Calculated properties

LDA predicts that the (001) surface of Co4Cu (space group Immm) (12.2 Å film) has an electronic DOS in a window of about ±0.2 eV centered on the Fermi energy of 1.054 states/eV per atom, a spin polarisation of the electronic states near the Fermi level of -72.26 % and a maximum local spin moment of 1.789 μ_B.

SevenNet-l3i5 (machine-learned potential) gives MoSi2-type Hf<sub>2</sub>Cu a ΔE<sub>f</sub> of -0.17 eV per atom.

GLLB-SC predicts that the (010) surface of Ga2AlSbAs2 (space group Imm2) (18.8 Å film) has a calculated E<sub>gap</sub> of 1.08 eV.

rev-vdW-DF2 gives a two-dimensional crystal of indium(I) bromide (space group No. 63) (2L) a hole eff. mass (directional harmonic avg.) of 0.237 m₀.

LAK gives Pb<sub>Mo</sub> in body-centered cubic molybdenum (site fraction 1/32) an electronic DOS in a window of about ±0.4 eV centered on the Fermi energy of 0.536 states/eV per atom.

HSE06@PBE gives a two-dimensional crystal of MoSSe (space group No. 164) (4L) a calculated min. direct gap of 2.216 eV.

MACE-MPA-0 (machine-learned potential) predicts that neutral v<sub>S</sub> in tantalum tin sulfide (TaSnS<sub>2</sub>) (space group No. 194) (32-atom cell, chemical potentials of the pure elements) has a defect formation enthalpy ΔH<sub>f</sub> of 3.30 eV.

PW91 predicts that a (110) surface slab of indium phosphide (≈8-Å-thick layer) has a calculated min. direct gap of 1.291 eV.

PBE predicts that neutral H<sub>i</sub> in bcc gold (32-atom cell, chemical potentials of the pure elements) has a defect formation enthalpy ΔH<sub>f</sub> of 0.89 eV.

LDA predicts that the (010) surface of BaSrCuO3 (space group Imm2) (8.0 Å film) has an E<sub>vac</sub> − E<sub>VBM</sub> of 3.64 eV.

PBE+D3(BJ) gives Se<sub>Te</sub> in tantalum ditelluride (space group No. 194) (site fraction 1/16) (remark: doubtful: the cells may differ in a second way, such as a distortion that only some of them made, so their differences needn't come from the stated change) a unit cell dimension a of 3.633 Å, a lattice constant c of 13.04 Å and a relative change in volume per atom of -0.870 %.

PBE+D3 predicts that phenacite-type germanium nitride (0001) (4.7 Å slab) (remark: doubtful: it includes the strain energy of another functional's geometry) has a specific surface energy of 2.20 J/m2.

PBE gives neutral v<sub>Mo</sub> in zirconium molybdenum silicide (ZrMoSi) (space group No. 69) (calculated in a cell of 24 atoms) an average outward displacement of the defect's nearest neighbors of 0.004 Å and a maximum change in position of a host atom of 0.113 Å.

PBEsol gives ScBiAl2O6 (space group R3) a ΔE<sub>f</sub> of -2.75 eV per atom.

SevenNet-l3i5 (machine-learned potential) gives ZnTi4As4Se (space group I4/mmm) a ΔE<sub>f</sub> of -0.55 eV per atom.

PBE predicts that diamond cubic silicon (110) (H-terminated 13.6 Å slab) has an E<sub>vac</sub> − E<sub>VBM</sub> of 4.67 eV.